First-principles data

SiO2 (space group C2/c) by DFT-r2SCAN => energy of formation -3.01 eV/atom; vs experiment: SiO2 (phase not stated): formation enthalpy = -3.146 eV/atom (298 K)
PtY6Te3Se2 (space group C2/m) by r2SCAN+rVV10 => energy of formation -1.71 eV/atom